CoNi₂Sn [P4/mmm] by r2SCAN => density of states within about 0.2 eV of the Fermi level 0.497 states/eV per atom, mean Fermi velocity 2.589 10⁵ m/s, spin polarisation near the Fermi level -48.66 %, largest spin moment on one atom 1.071 μB
Ti₄Ru₂NiAl₉ [P4mm] by HSE06 => bulk modulus 142 GPa